DFT (PBE) run on MoVF6Cl2 (space group Fm-3m) (remark: not the ground state) finished: heat of formation = -1.7 eV per atom